DFT results

* Cu(110) (space group No. 225), 13.9 Å film: PBE+D3(BJ) (remark: doubtful: it includes the strain energy of another functional's geometry) surface energy 2.4 J/m² [observed: Cu (Fm-3m): mean surface energy 1.7 J/m² (solid-vapor)]
* Si$_{2}$CGe(100) (space group No. 31), 8.4 Å film: DFT (PBEsol) ionization potential 4.9 eV
* Sr$_{2}$VO$_{4}$ (strontium vanadium oxide), (001)-cut slab, about 13 Å thick: hybrid DFT (HSE06) largest spin moment on one atom 0.796 μB
* Cu2InAlO4 (space group P-3m1), (10-10) surface, 5.3 Å film: r2SCAN+D3(BJ)-ATM electron affinity 4.1 eV
* LaGeSi(100) (space group No. 119), 8.6 Å film: DFT (PBE) density of states within about 0.2 eV of the Fermi level 0.496 states/eV per atom
* Al$_{2}$Se$_{3}$ (aluminum selenide) (space group No. 146): DFT (PBEsol) lattice constant a 6.646 Å, lattice constant c 19.08 Å
* WGe$_{2}$ (tungsten germanide) (space group No. 139): DFT (PBE) lattice constant a 3.341 Å, lattice constant c 8.288 Å, density 11.81 g/cm³, mean distance to the nearest neighbour 2.703 Å, shortest distance between two atoms 2.695 Å [observed: a = 3.32, c = 8.192 Å (β, C11b MoSi2-type, high-pressure synthesised phase), density 12.1 g/cm³ (MoSi2 type, X-ray density, Ge-rich limit of homogeneity range, X-ray powder diffraction)]
* Tl$_{3}$AsSe$_{3}$ (space group No. 160), neutral Se-site vacancy (V$_{Se}$), 28-atom cell, from the pure elements: PET-OMat-S (machine-learned potential) formation energy 1.3 eV
* CdMg$_{3}$S$_{3}$Te (space group No. 156), neutral Cd antisite on the Mg site (Cd$_{Mg}$) (next to 1 S and 3 Te), 32-atom cell: DFT (PBEsol) calculated widest gap near the Fermi level 0.749 eV, calculated gap between filled and empty levels 0.749 eV
* ScVC$_{2}$ (scandium vanadium carbide) (space group No. 166): PET-OMat-S (machine-learned potential) volume 11 Å³ per atom
* TiSe (titanium selenide) (space group No. 62): GFN1-xTB (tight binding) density of states within about 0.4 eV of the Fermi level 3.031 states/eV per atom
* HfNbC$_{2}$ (hafnium niobium carbide) (space group No. 123), (110) surface plane, 9.1 Å film: DFT (PBE) work function 3.5 eV